Computed values

1. 6-atom Al cluster on β-Si3N4(10-10) with 4.5 NH2 and 4.5 NH per nm², best structure from the search, no reaction with the substrate: rev-vdW-DF2 (remark: the same calculation in r2SCAN+rVV10 missed its lab check; a cluster changed between flat and heaped in this method; the flat form isn't level) energy per atom relative to the bulk metal 1.04 eV, cluster binding energy per atom with respect to atoms in vacuum (> 0 if bound) 2.31 eV, splitting energy into 4-atom + 2-atom adsorbed clusters 1.66 eV, splitting energy into 3-atom + 3-atom adsorbed clusters 1.55 eV
2. amorphous GaZnO_x (Ga/Zn = 2/1), Ga atom (bonded to 4 O; 3.65 Å from the defect) at an O vacancy with one H 2.5 Å away (charge -1; as H on metal; the missing O was bonded to 2 Ga and 2 Zn; the metals nearest to the vacant site are Zn at 1.6 Å, Ga at 2.1 Å, Ga at 2.2 Å, Zn at 2.4 Å and Ga at 3.6 Å): r2SCAN (remark: such values missed their lab check; a learned potential made the glass; metals trap two of the electrons) ⁷¹Ga C_Q -10.9 MHz, EFG asymmetry parameter η 0.44
3. non-crystalline Ga2O3, O atom (neighbours Ga at 1.82 Å (which has 4 O), Ga at 1.90 Å (6 O), Ga at 1.96 Å (6 O)), quenched structure 8, no defects, broadening of 1 eV, energy axis shifted so the ZnO peak matches experiment: r2SCAN with half a core hole (remark: such values missed their lab check; a learned potential made the glass) O K-edge absorption onset at a cross section of 0.25 Mb 532.89 eV, center of gravity of the O K-edge absorption from 528 to 548 eV 539.79 eV, O K-edge XAS peak position (1st of 2 peaks) 535.4 eV, position of the 2nd of 2 oxygen K-edge absorption peaks 539.4 eV
4. α-quartz SiO2(0001) with 9.7 geminal silanols per nm², band of the O-H stretch of hydrogen-bonded OH bonded to Si (the lower in wavenumber of 2 such; 2 modes per cell) at the reacting site before the step O-H* + SiMe3(NMe2) → O-SiMe3* + HNMe2, 1.4 nm² cell: rev-vdW-DF2 (remark: such values missed their lab check in r2SCAN+rVV10) intensity-weighted average harmonic wavenumber 3261 cm^-1
5. HfZrO4 (Pc), N on O's site next to Si on Hf's site, polar orthorhombic phase, Hf and Zr in alternate (001) planes, charge 0, spin 1/2, on the O site with 2 Hf and 1 Zr at a mean 2.11 Å, about C1 symmetry, nucleus: N with 1 Si at 1.83 Å, 1 Hf at 2.25 Å and 1 Zr at 2.32 Å, part of the defect and with the most spin: HSE06 (remark: this charge is never the stable one) nitrogen-14 hyperfine interaction tensor eigenvalue closest to zero -12.5 MHz, intermediate-magnitude principal value of the ¹⁴N hyperfine tensor -13.1 MHz, principal ¹⁴N hyperfine coupling constant of largest magnitude 103 MHz, core-polarization contribution to the ¹⁴N isotropic hyperfine coupling constant -39.4 MHz
6. Co (Fm-3m), free-standing 4 nm thick (111) film, 20 atomic layers, 300 K, current along [10-1], by projection on atomic spheres: PBEsol (remark: a lower magnetic state may have been missed) fraction of the ballistic conductance carried by layer 1 from the top 4.7 %, fraction of the ballistic conductance carried by layer 2 from the top 4.1 %, fraction of the ballistic conductance carried by layer 3 from the top 5.3 %, fraction of the ballistic conductance carried by layer 4 from the top 4.9 %, fraction of the ballistic conductance carried by layer 5 from the top 5.3 %, fraction of the ballistic conductance carried by layer 6 from the top 5.0 %
7. missing oxygen atom near the interface of o-Hf0.5Zr0.5O2(100) on a-SiO2, 0.3 Å into the orthorhombic Hf0.5Zr0.5O2 from interface 2, total charge 0, reaction: the O vacancy + H2 → 2 H on its cations: HSE06 (remark: one path at one site in one model; an end point may not be fully relaxed; not checked against measurements) activation energy of the forward reaction 0.93 eV, reverse reaction barrier 1.41 eV, energy change of the reaction (products minus reactants) -0.49 eV
8. cubic GaSb (gallium(III) antimonide) (F-43m, cubic), under uniaxial strain perpendicular to (110), in-plane lattice parameters fixed: HSE06 on r2SCAN geometries (remark: on a coarse k-mesh that may miss the band edges) Eg at σ_max(r2SCAN) 0.00 eV
9. the fourth transition state in the aqueous cleavage of the Si-N bond of Si(NHSiH3)F2-NHSiH3 (a cluster model of silicon nitride) by H2F3⁻, 3 further explicit waters, etchant at 1 mol/L, associative path; at this point: 2 H transfers: ωB97M-V/SMD//B3LYP-D4 Si–N(leaving group) Wiberg bond index 0.56, IAO partial charge of the central Si 1.92 e, IAO partial charge of the leaving nitrogen atom -1.10 e
10. OH-terminated amorphous Ta2O5 (4.7 OH nm⁻²), O atom (in C6H15O3Ti; bonded to C and Ti; one of 2 alike) of the adsorbed product of the step O-Ti(OiPr)3* + H2O → O-Ti(OH)(OiPr)2* + iPrOH (earlier: Ti(OiPr)4 binds at O-H and loses OiPr as iPrOH), coverage = 0.79/nm2: r2SCAN+rVV10 (remark: one small patch, and a learned potential made the glass; the surface is metastable, as it has a lower form; the product may have lower forms) internuclear distance of the oxygen-carbon bond 1.43 angstrom, internuclear distance of the oxygen-titanium bond 1.83 angstrom, height z (z = 0 at the top heavy atom of the adsorbate-free surface) 0.1 angstrom
11. OH/H-terminated Si0.5Ge0.5(100) (OH on dimer Si, H on dimer Ge, on alternate sides of the row), etch step (*Ge)(*GeH)(*Si)Si(OH) + HF(g) + HF(g) → (*Ge)(*GeH)(*Si)SiF + HF(g) + H2O(g) (HF replacing OH, with a second HF as the proton's relay), site with one Si atom initially bonded to one O (1.66 Å), one Si (2.37 Å) and two Ge (2.39, 2.46 Å), 1.22 nm² surface cell: transition-state theory on ωB97M-V//r2SCAN+rVV10 with a CCSD(T) cluster correction (remark: r2SCAN+rVV10 missed its lab check on barriers; one random arrangement of the alloy) log10 k (k in s⁻¹) at 25 °C, starting from the adsorbed state -2.6, log10 k (k in s⁻¹) at 250 °C, starting from the adsorbed state 3.4, log10 k (k in s⁻¹) at 600 °C, starting from the adsorbed state 6.6
12. the reaction SiBrCH3* → SiCH3* + Br* on Si/Ti-terminated C54-TiSi2(131) (axes a < b < c): RPBE//rev-vdW-DF2 (remark: not checked against measurements) reaction energy relative to isolated adsorbed species, without coadsorbate interactions -1.06 eV
13. Si(100)-(2×1) with two H atoms per dimer, one at each end, Ni atom (in C8H18N2Ni; bonded to H and 2 N, and to 2 Si of the surface) of the adsorbed product of the step Si-H* + Ni(iPr-amd)2 → Si-Ni(iPr-amd)* + HiPr-amd (iPr-amd = N,N'-diisopropylacetamidinato), coverage = 0.85/nm2: r2SCAN ΔSCF on r2SCAN+rVV10 geometries (remark: its lab check passed, but had no case like this; its calibration, in a metal, may not carry over; the product may have lower forms; less sure for a transition metal in a compound) Ni 2p3/2 binding energy (referenced to the vacuum level of the adsorbate-free surface, calibrated to one measured line) 857.81 eV
14. amorphous mixed oxide of indium, gallium and zinc in the atomic proportions 1:4:1, O atom (bonded to 3 Ga; 3.11 Å from the defect) at an O vacancy (charge 0; the missing O was bonded to 3 Ga; nearest metals Ga at 1.5 Å, Ga at 1.6 Å, Ga at 2.6 Å, Ga at 3.5 Å and Zn at 3.5 Å): HSE06 on r2SCAN geometries (remark: such values missed their lab check; a learned potential made the glass; the sign means little, as η is near 1) oxygen-17 quadrupolar coupling C_Q 3.95 MHz
15. aqueous-phase deprotonation [Hf(C6H4O2)(H2O)6]²⁺ → [Hf(C6H4O2)(OH)(H2O)4]⁺ + H⁺ + H2O, ligand, in any protonation state: catecholate: PBE0-D3(BJ)/SMD//B3LYP-D4 with 12 explicit outer waters (remark: the same calculation in ωB97M-V/SMD missed its lab check; the method's mean absolute error on like measurements is 2.2 log units) acid dissociation exponent at 25 °C -0.2
16. substitutional Sc on one Al site 4.7 Å below the Al-terminated θ-CuAl2(001) surface: r2SCAN+rVV10 on rescaled rev-vdW-DF2 geometries (remark: the same calculation in rev-vdW-DF2 missed its lab check on pure metals) Sc-for-Al substitution energy vs. solid scandium and aluminum -0.82 eV
17. gaseous SeH(iPr), name: hydrido(isopropyl)selenium: binary-encounter-Bethe (BEB) theory on G0W0 levels//ωB97X-D3(BJ) (remark: not checked against measurements) total electron-impact ionization cross section at 70 eV 13.8 Å², total electron-impact ionization cross section at 100 eV 13.1 Å², total electron-impact ionization cross section at 200 eV 9.99 Å², total electron-impact ionization cross section at 500 eV 5.69 Å², total electron-impact ionization cross section at 1000 eV 3.41 Å²
18. ligand dissociation (Al(N(CH3)2)3F* → Al(N(CH3)2)2F* + N(CH3)2*) on the Al/Ru termination of RuAl(110): r2SCAN+rVV10//rev-vdW-DF2 (remark: this method puts whole depositions too far uphill; the slab's lower magnetic state isn't used) reaction energy relative to isolated adsorbed species, without coadsorbate interactions -0.45 eV
19. (2×2)-O/Ru(0001) (0.25 ML, hcp hollow), C atom (bonded to 3 H and N; C-N 1.47 Å; one of 3 alike) of intact adsorbed Hf(NEtMe)4, coverage = 0.57/nm2: RPBE ΔSCF on r2SCAN+rVV10 geometries (remark: its lab check passed, but had no case like this) C 1s binding energy (referenced to the Fermi level, calibrated to one measured line) 285.13 eV
20. amorphous InGaO_x (In/Ga = 1/5), O atom (bonded to 3 Ga; 3.09 Å from the defect) at an O vacancy with two H 4.0 and 5.8 Å away (charge +2; as one H on metal and a hydroxyl; the missing O was bonded to 3 Ga; the metals nearest to the vacant site are Ga at 2.1 Å, Ga at 2.2 Å, Ga at 2.6 Å, Ga at 2.8 Å and Ga at 3.0 Å): r2SCAN (remark: such values missed their lab check; a learned potential made the glass; includes a lasting rearrangement of the glass) oxygen-17 quadrupolar coupling C_Q 5.11 MHz, EFG asymmetry parameter η 0.87
21. AlN(10-10), with one NH2 on each top Al and one H on each top N, Al atom (in C3H10AlN2O; bonded to O and N, and to 3 N of the surface) of the adsorbed product of the step N-AlMe(OiPr)* + N2H4 → N-Al(OiPr)(NHNH2)* + CH4 (earlier: AlMe2(OiPr) monomer binds at N-H and loses Me as CH4), coverage 1.08 per nm²: r2SCAN on r2SCAN+rVV10 geometries (remark: the product may have lower forms) atoms-in-molecules (AIM) charge on Al in the ground state 2.45 e, q_Bader(Al) with the core hole (hole charge included) 2.77 e, ΔN_Bader of the adsorbate (core-hole state minus ground state, overestimates charge transfer) 0.42
22. bare (100)-oriented TiN surface, ordered monolayer of the alcohol C4H10O (R-OH → RO* + ½ H2, R = butyl), 3.74 molecules per square nanometre, with 1 in the computational cell: rev-vdW-DF2 gauche defect count of the molecular tails 0 per cell, mean molecule–substrate bond count 1 per molecule, O–Ti adsorption bond length (O of the molecule, Ti of the surface) 1.84 angstrom
23. cobalt interstitial in amorphous Ge2As3Se5, lowest-energy site per supercell, averaged over supercells: PBEsol on r2SCAN geometries (remark: not checked against measurements; a learned potential made the glass; the guest binds to a flaw of the glass in some cells; charge or spin leaves the guest in some cells; inside a band) E(2+/3+) - E_VBM -0.38 eV
24. In–Sb bond cleavage in In(OH)2(H2O)-SbH2 (a cluster model of InSb) by HCl in aqueous solution, 1 M pre-complexed etchant, +3 explicit H2O, new metal-ligand bond forms first: r2SCAN-D4/SMD//B3LYP-D4 (remark: this method missed its lab check; includes the metal's uptake of water; the metal may hold too few waters) G(INT2) − G(separated reactants) at 25 °C (bond intact, new non-aqua ligand on the metal) 1.6 kJ mol⁻¹
25. amorphous In-Zn oxide (In:Zn = 2:1), O atom (bonded to 3 In and 1 Zn; 3.07 Å from the defect) at an O vacancy (charge +2; the missing O was bonded to 3 In; nearest metals In at 2.1 Å, In at 2.5 Å, In at 2.8 Å, Zn at 3.0 Å and Zn at 3.3 Å): r2SCAN (remark: such values missed their lab check; a learned potential made the glass; includes a lasting rearrangement of the glass) oxygen-17 quadrupolar coupling C_Q 5.04 MHz, EFG asymmetry parameter η 0.30
26. iridium interstitial in amorphous SrTiO3, charge state 0, averaged over cells: r2SCAN+rVV10 on r2SCAN geometries (remark: not checked against measurements; a learned potential made the glass) effective migration barrier over 10 Å, measured from the lowest site 1.87 eV
27. o-hafnium(IV) oxide (Pca2_1, orthorhombic), W_Hf defect, spin magnetic moments of 1 and 0 μB in charge states -5 and -6, respectively: HSE06 (remark: one charge is never the lowest (negative U); the same atoms are lower as another defect; an unsure charge correction; such values missed their lab check) relaxation energy in charge state -5, from the equilibrium geometry of charge state -6 1.13 eV, Huang–Rhys factor in charge state -5, starting from the geometry of charge state -6 55, 1D effective phonon energy ħΩ, charge -5, -5/-6 CCD 16 meV, relaxation energy in charge state -6, from the equilibrium geometry of charge state -5 1.15 eV, Huang–Rhys factor in charge state -6, starting from the geometry of charge state -5 40, 1D effective phonon energy ħΩ, charge -6, -5/-6 CCD 23 meV
28. wurtzite beryllium monoxide (P6_3mc, hexagonal), F_O defect, total spin moment of 1 μB in the -2 charge state and 0 μB in the -3 charge state, with a metastable structure in the -3 charge state: r2SCAN (remark: one charge is never the lowest (negative U)) ΔQ (-2/-3) 2.85 amu^½ Å, maximum ionic displacement between the -2 and -3 charge states 0.47 angstrom
29. wurtzite zinc monoxide (P6_3mc, hexagonal), C_O defect, q = +4, C relaxed into a vacancy–C_i-like complex, phonon–electron scattering omitted, n_def = 1 × 10^20 cm^-3: r2SCAN + T-matrix and Boltzmann transport (remark: this method missed its lab check on dopants that give free carriers; the defect's scattering is probably a little low; the longest shear waves are probably too slow; rough, as an atom is too loosely held to be harmonic) mean phonon-defect scattering rate τ⁻¹ at 0.5 THz from the force-constant perturbation VK alone 52 ns⁻¹, mean phonon-defect scattering rate τ⁻¹ at 1 THz from the force-constant perturbation VK alone 230 ns⁻¹
30. amorphous mixed oxide of indium, gallium and zinc in the atomic proportions 1:2:1, O atom (bonded to 1 In, 2 Ga and 1 Zn; 3.29 Å from the defect) at an O vacancy holding one H (charge +1; as H on metal; the missing O was bonded to 2 In, 1 Ga and 1 Zn; nearest metals Zn at 2.0 Å, In at 2.2 Å, In at 2.3 Å, Ga at 2.5 Å and In at 3.3 Å): r2SCAN (remark: such values missed their lab check; a learned potential made the glass) oxygen-17 quadrupolar coupling C_Q -2.35 MHz, EFG asymmetry parameter η 0.61
31. N2 adsorbed on fluorinated bixbyite Y2O3(111), with 3.1 bridging F per nm², coverage 0.52 per nm², intact: ωB97M-V//r2SCAN+rVV10 (remark: not checked against measurements) energy of adsorption, negative when adsorption is favorable -0.29 eV
32. an extra Ru atom in amorphous GeSe, charge 0, mean over cells' lowest sites: r2SCAN (remark: this method missed its lab check; a learned potential made the glass) nearest-neighbor distance of Ru 2.40 angstrom